Calculations on a neutral N vacancy in a sheet of CuC3NH4I (40-atom cell) with r2SCAN yield a thickness t measured between outermost atomic centres of 5.357 Å, an average nearest-neighbor outward relaxation at the defect site of -0.281 Å and a greatest distance moved by any host atom of 1.369 Å.